First-principles data

formula & system & method & charge on the Si atom from Hirshfeld population analysis (HPA) [e] & least positive Hirshfeld charge on one isopropyl ligand [e] & most positive Hirshfeld charge on one isopropyl ligand [e] \\
\hline
gaseous Si(iPr)3⁺ & singlet, cation of: triisopropylsilicon & ωB97X-D3(BJ) & 0.54 & 0.11 & 0.24 \\